Calculated properties

Crystal; Symmetry; Case; Theory; Remark; Result
rubidium lithium fluoride (RbLi2F3); I4/mmm; (100) facet, d_slab = 5.8 Å; optPBE-vdW; doubtful: it includes the strain energy of another functional's geometry; surface formation energy 0.52 J/m²
BaFeO6I; P312; (11-20) facet, d_slab = 5.2 Å; r2SCAN meta-GGA; not the ground state; maximum local spin moment 2.081 μ_B
intermetallic BaPtGa2; R-3m; (11-20) facet, d_slab = 8.6 Å; r2SCAN meta-GGA; -; N(E) within ~0.2 eV of EF 0.793 states/eV per atom
magnesium zinc oxide (MgZn5O6); Pm; Ga substitutional on Zn (site 3 of 5), 1 out of 10; r2SCAN meta-GGA; -; "cell parameter a 5.587 Å; lattice parameter b 3.237 Å; lattice constant c 7.904 Å; ⟨dNN⟩ (dopant site, 4-fold coordination) 1.890 Å; ΔV_atom/V_atom 0.984 %"
nickel germanide (Ni8Ge); I4/mmm; neutral interstitial H, 27-atom host supercell; BEEF-vdW; doubtful: the average over energy may be far from the value at the Fermi level itself, and can even change the other way; spin polarization P close to the Fermi level -34.28 %
Ga7HgP4As4; P1; far pair; DFT-LDA; doubtful: it includes the strain energy of another functional's geometry; binding energy Eb of the defect pair (negative for attraction) -0.855 eV
Ta3V2CN4; P-6m2; -; HSE06 hybrid DFT; -; N(E) within ~0.4 eV of EF 0.280 states/eV per atom
fergusonite LuNbO4; C2/c; (010) surface, 5.4 Å film; HSE06 hybrid DFT; -; calculated E_gap 5.64 eV
intermetallic NbRh; Pmma; Ag substitutional on Rh (site 1 of 2), 1 out of 12; HSE06 hybrid DFT; -; N(E) within ~0.4 eV of EF 0.692 states/eV per atom
yttrium indium gallium nitride (YInGaN3); -; thin film exposing the (100) face, roughly 11 angstroms thick, using the ordered phase's crystallographic axes; HISS; -; calculated minimum direct band gap 3.117 eV
Co2Cu3Al2; R3m; -; EAM (force field); -; "elastic stiffness constant C44 25.77 GPa; Poisson's ratio νH in the Hill approximation 0.340; longitudinal wave velocity of the polycrystalline aggregate 4.331 km/s; polycrystalline shear wave velocity 2.134 km/s; Debye characteristic temperature from elastic data 303.9 K"
zirconium tin telluride (ZrSnTe4); Cmc21; -; mBEEF; -; calculated E_gap 0.37 eV
Mn3Al3Si2Ge; Fmm2; -; TPSSh; doubtful: it includes the strain energy of another functional's geometry; energy of mixing ΔE_mix (reference states: MnAlSi and MnAlGe, both in space group I4mm) 8.281 meV atom⁻¹
GaAl4AsSb4; R3m; (11-20) surface, 8.6 Å film; HISS; -; conduction band minimum below the vacuum level 3.93 eV
ordered Ta0.5Nb0.5W3; Cmmm; neutral W vacancy (site 1 of 3), 32-atom cell, chemical potentials of the pure elements; r2SCAN meta-GGA; -; formation energy 3.77 eV
intermetallic FeCo4Ni2Pd; Pm; -; PBEsol+DMFT; -; "largest screened d-shell local moment in the paramagnetic phase 2.341 μ_B; largest instantaneous d-electron local moment 2.656 μ_B"
HfSnS2; R-3m; (10-10) surface, 10.0 Å film; r²SCAN+SOC; -; electron work function 4.46 eV
Ti4MoN4; I4/m; -; WC; doubtful: it includes the strain energy of another functional's geometry; ΔHf -1.84 eV/atom
tungsten aluminum oxide (WAlO4); C2/m; Sb substitutional on W, 1 out of 6; DD-PBE0; doubtful: the run may have ended in a false, metastable or unconverged electronic or spin state; "calculated maximum bandgap in the neighbourhood of the Fermi energy 1.721 eV; calculated occupied-unoccupied gap 0.000 eV; maximum local spin moment 0.118 μ_B"
MgCu2SiS4; Pmn21; Nb substituting for Cu, 1 in 8; r²SCAN+rVV10; -; "cell spin magnetic moment 4 μ_B; maximum local spin moment 1.921 μ_B"
rubidium vanadium selenide (Rb2VSe5); C2; (001) facet, d_slab = 14.8 Å; HISS; "not the ground state; doubtful: this k-mesh is coarse for a metal"; VBM depth below vacuum 4.82 eV
lanthanum indium silicide (La2InSi2); P4/mbm; Ga substitutional on Si, 1 out of 12; N12; doubtful: it includes the strain energy of another functional's geometry; substitution energy E_sub 0.16 eV
intermetallic Cr4Al; -; thin film exposing the (110) face, ~9 Å slab cut parallel to {310} of the cubic parent structure, with V occupying the outermost Cr sites; HISS; -; calculated E_gap 0.00 eV
CaSeO4; Cmce; F substituting for O (site 1 of 3), 1 in 16; HSE06 hybrid DFT; -; "calculated maximum bandgap in the neighbourhood of the Fermi energy 3.334 eV; calculated occupied-unoccupied gap 2.207 eV; cell spin magnetic moment 1 μ_B; maximum local spin moment 0.191 μ_B"
Cd3ZnS3Se; Cm; -; Stillinger-Weber (force field); -; "G_Hill 38.63 GPa; aggregate Young's modulus Y (VRH) 96.71 GPa; Poisson's ratio νH in the Hill approximation 0.252; longitudinal wave velocity of the polycrystalline aggregate 4.851 km/s; polycrystalline shear wave velocity 2.794 km/s; Debye characteristic temperature from elastic data 319.2 K"
Cu2NiSnO4; P2/m; Cd substituting for Cu (site 1 of 2), 1 in 8; r²SCAN+rVV10; doubtful: the moment doesn't fit the electron count, so bands are partly filled on this k-mesh; "cell spin magnetic moment 7.85 μ_B; maximum local spin moment 1.654 μ_B"
BaScV2O8; P-3m1; neutral Ba interstitial, 36-atom cell, from the pure elements; r2SCAN meta-GGA; -; formation energy -9.90 eV
BaCuGa3; I4mm; (100) surface, 4.4 Å film; r²SCAN+D3(BJ)-ATM; -; N(E) within ~0.2 eV of EF 0.738 states/eV per atom
Rb2Zn2OS2; C2/m; neutral interstitial O, 28-atom cell, chemical potentials of the pure elements; HSE06 hybrid DFT; -; formation energy -0.50 eV
intermetallic Ca5InGa2; I4/mcm; -; DFT (PBEsol); -; compression modulus 32 GPa
intermetallic TiPd3; I4/mmm; (100) facet, d_slab = 9.7 Å; r²SCAN+rVV10; -; electron work function 4.53 eV
Cs2Cu2Cd2SeS3; Cm; -; PET-OMAD-S (machine-learned potential); doubtful: the cell and its end members may not have kept one structure; energy of mixing ΔE_mix (reference states: CsCuCdSe2 and CsCuCdS2, both in space group Cmme) 1.549 meV atom⁻¹